Computed values

Gd-doped wurtzite Al0.75Sc0.25N with Gd on 4.17% of cation sites, no applied stress, one SQS realization with cell contents Al34Sc12Gd2N48 by HSE06 on r²SCAN+rVV10 geometries (remark: this method missed its lab check; 4f levels left out) -> theoretical VBM–CBM gap (counting any defect levels) 4.61 eV
an O vacancy in amorphous In-Ga oxide (In:Ga = 2:1), 180-atom sample no. 5, Fermi level at the conduction band minimum, against ½O2 by DD-PBE0 (remark: a learned potential made the glass; not checked against measurements) -> formation energy of the energetically most favourable site, charge 0 2.15 eV
HF* → F* + H* on Al/Ni-terminated NiAl(110) by rev-vdW-DF2 (remark: this method missed its lab check) -> activation energy from the adsorbed reactant 0.11 eV, transition-state energy relative to the gas-phase reactant -0.13 eV
cubic diamond (carbon), Na substitutional, lowest-energy structure taken separately for each charge by r2SCAN (remark: the spin is unsure) -> lowest principal elastic dipole moment at charge -1 and EF = Ev (positive sign: defect expands the lattice) 27.9 eV, P2 (principal elastic dipole components ordered P1 ≤ P2 ≤ P3, positive = expansive), q = -1, EF = E_VBM 31.2 eV, P_max(q = -1, EF = E_VBM), largest eigenvalue of the elastic dipole tensor (positive = expansion) 31.8 eV
hexagonal titanium diboride (space group P6/mmm, #191), diffusion of interstitial W by PBEsol on r²SCAN geometries (remark: not checked against measurements) -> migration energy in the (001) plane 2.02 eV, Em (3D), upper bound 2.62 eV, ΔE (true interstitial − most stable form, on a host atom's site) 1.22 eV, activation energy for migration as a true interstitial, with no stop on a host atom's site 0.80 eV
oxygen vacancy near the a-HfO2/a-In3GaZn2O8 interface, 2.9 Å into the amorphous In3GaZn2O8 from interface 1, total charge 0, reaction: the O vacancy + H2 → 2 H on its cations by HSE06 (remark: one path at one site in one model; not checked against measurements) -> energy at the top of the minimum-energy path relative to the unreacted neutral site and isolated H2 2.21 eV, final-state energy on the reaction path, measured from the unreacted neutral site and isolated H2 0.97 eV
silicon-I, complex of C at an interstitial site and a Ge substitutional, charge +1, spin 1/2, about Cs symmetry, nucleus: Ge with 4 Si at 2.41 to 2.50 Å, part of the defect, 3.81 Å from the atom with the most spin by DD-PBE0 on HSE06 geometries (remark: sensitive to the k-mesh) -> Voronoi spin population of the atom 0.001 electrons
monoclinic hafnium oxide, Ru at an interstitial site, charge +3, spin 1/2, about Ci symmetry, nucleus: Ru with 6 O at 1.98 to 2.18 Å and 2 Hf at 2.58 Å, part of the defect and with the most spin by DD-PBE0 on HSE06 geometries (remark: not checked against measurements) -> ¹⁰¹Ru nuclear quadrupole coupling constant e²qQ/h 187 MHz
Ta(NMe2)5 adsorbed on amorphous SiO2 with 4.1 Si-CH3 per nm², coverage 0.69 per nm², intact by r²SCAN+rVV10 (remark: not checked against measurements; one small patch, and a learned potential made the glass) -> adsorption energy (negative if bound) -0.69 eV
MeSH adsorbed on bare α-Al2O3(0001), intact molecule, surface coverage 0.73 nm^-2 by RPBE-D3//r²SCAN+rVV10 (remark: not checked against measurements) -> adsorption energy (negative if bound) -1.23 eV
the reaction 3 IrCp(CO)2(g) + 5 SiH3N(CH3)2(g) → Ir3Si5(s) + 4 CpH(g) + 5 HCN(g) + 6 CO(g) + 31/2 H2(g) by ωB97M(2) with measured sublimation enthalpies and rev-vdW-DF2's formation energy of the solid (remark: the same calculation in ωB97M-V missed its lab check) -> enthalpy of reaction at 298 K 10.31 eV
the reaction H2* → 2 H* on Ru(0001) precovered with 0.6 cymene per nm², 1.59 nm² cell, cymene: p-cymene by optB88-vdW//rev-vdW-DF2 (remark: not checked against measurements) -> ΔE of reaction with adsorbates at infinite separation -0.61 eV
reaction ScI2(g) + e⁻ → ScI⁺(g) + I⁻(g) + e⁻ by CCSD(T)//ωB97X-D3(BJ) (remark: not checked against measurements) -> 0 K thermochemical threshold energy 7.15 eV
amorphous indium gallium zinc oxide with an atomic ratio of In:Ga:Zn = 1:3:6, Zn atom (bonded to 4 O; 2.40 Å from the defect) at interstitial H (charge -1; as a hydroxyl; nearest metals Zn at 2.4 Å, Zn at 2.5 Å, Ga at 2.8 Å, Ga at 2.9 Å and Zn at 2.9 Å) by r2SCAN (remark: not checked against measurements; a learned potential made the glass; it may ionize in a larger cell; metals trap two of the electrons, and in HSE06 such forms are almost never as stable as charge +1; without the cell's charged background, about 0.2 eV higher per unit of positive charge; with the core hole its sign may differ) -> initial-state zinc 1s core-electron binding energy minus its mean value in the film without defects 0.12 eV, change in the atom's initial-state Zn 1s binding energy on introducing the defect 0.14 eV
cubic intermetallic RuTi (space group Pm-3m, #221), vacancy-mediated Al diffusion, substitutional on the Ru site, paired with V_Ru by RPBE on r²SCAN geometries (remark: the same calculation in r2SCAN missed its lab check; a structure wasn't relaxed in its final electronic state; an upper bound) -> activation energy of diffusion at a fixed vacancy concentration 3.94 eV
perovskite SrTiO3 with 4 Ca for Sr in 8 formula units, one quasi-random cell, (001) film at +1% biaxial strain, space group Pm, pseudocubic axes a ≤ b, single domain at 0 K and fixed strain by LDA (remark: the same calculation in r2SCAN+rVV10 missed its lab check; the perovskite cell's tilts and polarity may come from its cation order; for one orientation of the dopants; the cell is polar, so this may be a frozen ferroelectric's response; omits the quantum motion that keeps real SrTiO3 non-polar) -> smallest principal static dielectric constant εs,min 38.1, intermediate principal static dielectric constant 83.4, highest principal value of the static permittivity tensor 172